Calculated properties

We ran HSEsol on AlPdYZn2 (Imm2, orthorhombic) and found that its calculated band gap E_g is 0.0 eV. When PbSe (R-3m, rhombohedral) is calculated with optB88-vdW, the calculated band gap E_g is 0.3 eV. In the lab, PbSe (rocksalt, Fm-3m) shows a band gap of 0.26 eV (direct). When Nb2RuTa (F-43m, cubic) is calculated with HSE06, the near-Fermi-level density of states (DOS, window half-width ≈ 0.2 eV) is 0.549 states/eV per atom and the average Fermi velocity is 5.344 10⁵ m/s. When CaMgRh2Ge2 (P-3m1) is calculated with PET-OMat-S (machine-learned potential), the Voigt–Reuss–Hill shear modulus is 44.64 GPa, the isotropic Young's modulus in the Voigt–Reuss–Hill (VRH) scheme is 113.0 GPa, the elastic stiffness constant C11 is 187.6 GPa, the elastic stiffness constant C12 is 73.77 GPa, the elastic stiffness constant C13 is 34.37 GPa and the elastic stiffness constant C33 is 106.5 GPa.